DFT results

When NbCo6Al5 in Cmmm is calculated with PBEsol+DMFT, the max. long-lived d moment (PM state) is 0.277 μB, the largest instantaneous d-shell moment m_inst is 1.697 μB and the quasiparticle mass enhancement 1/Z is 1.533.
When orthorhombic CuSn2Te3 in #71 is calculated with PET-OMat-S (machine-learned potential), the formation energy is -0.1 eV per atom.
We ran BEEF-vdW on rhombohedral CdGa4P4S in #160 (+1.5% biaxial strain in the (10-10) plane, other dimensions held) and found that its calculated Eg (direct) is 1.231 eV.
When double perovskite Ba2CdWO6 in #225 is calculated with HSE06, the calculated Eg (direct) is 4.764 eV.
We ran PBEsol on NbMoRuCo in F-43m (+2.4% uniaxial strain along [111], other dimensions held) and found that its magnetization M is 0.3 μB per atom.
When orthorhombic Mg2HgZnSeTe3 in #25 is calculated with PET-OMat-S (machine-learned potential), the formation energy is -0.6 eV per atom.
We ran r2SCAN on cubic Sr2NbIrO6 in #225 and found that its bulk modulus B is 195 GPa.
We ran PBEsol on Ti4MnCu3 in P4/mmm and found that its magnetization M is 0.2 μB per atom.
When trigonal VSn3Se8 in #164 is calculated with r²SCAN+rVV10, the magnetization M is 0.1 μB per atom.
When cubic TaMnCoAl in #216 (+1.6% biaxial strain in the (110) plane) is calculated with PET-OMat-S+D3(BJ) (machine-learned potential), the atomic volume is 13 Å³ per atom.
We ran vdW-DF3-opt2 on tetragonal CaAuCd3 in #107 and found that its formation energy is -0.4 eV per atom.
We ran LDA on rhombohedral Sr2OsBiO6 in #148 (on the lattice of Ba2OsBiO6) and found that its largest local magnetic moment (spin contribution) is 1.534 μB.
We ran RPA@r²SCAN on hexagonal Pd3Sn in #194 and found that its formation energy is -0.5 eV per atom.
When cubic NbCo2Ag in #221 is calculated with LAK, the formation energy is 0.4 eV per atom.
When tetragonal Co5RuCu in #107 is calculated with r2SCAN, the magnetization M is 1.3 μB per atom.
We ran r2SCAN on trigonal Nb3CoNi2Si3 in #156 (-0.5% biaxial strain in the (0001) plane) and found that its cell length a is 3.798 Å, its c is 10.71 Å, its ρ is 6.693 g cm⁻³, its average nearest-neighbour interatomic distance is 2.364 Å, its shortest Co–X distance (X in the first shell) is 2.316 Å and its maximum distance from Co to its first-shell neighbors is 2.486 Å.